DFT results

| Compound | Space group | Case | Method | Remark | Result |
|---|---|---|---|---|---|
| NiAl | I41/amd | neutral O interstitial, 36-atom cell | r²SCAN | - | electronic DOS in a window of about ±0.4 eV centered on the Fermi energy 0.259 states/eV per atom |
| BaCaGe | Pnma | Bi substituting for Ca, 1 in 8 | HSE06 | doubtful: it includes the strain energy of another functional's geometry | substitutional energy 0.66 eV |
| CaCu4Zn4 | I4/m | (101) surface, 7.6 Å film | LDA | doubtful: it includes the strain energy of another functional's geometry | specific surface energy 1.36 J/m2 |
| BBa2Ge2Ir2 | C2/m | (010) face, 6.4 Å film | r²SCAN | - | specific surface energy 1.10 J/m2 |
| GeOSr3 | Imma | Bi substituting for Ge, 1 in 8 | HSE06 | doubtful: it includes the strain energy of another functional's geometry | substitutional energy -0.47 eV |
| Sc3RuGa3Ge2 | P31m | W substituting for Sc, 1 in 9 | optB88-vdW | doubtful: it includes the strain energy of another functional's geometry | substitutional energy 3.55 eV |
| ordered Ga0.25Al0.75As0.25Sb0.75 | P3m1 | (11-20) face, 10.7 Å film | sX-LDA | - | computed direct band gap 1.314 eV |
| In2Pd4Ti3 | P-3m1 | (0001) face, 8.5 Å film | PBEsol+SOC | doubtful | magnetic moment 0.00 Bohr magnetons per atom |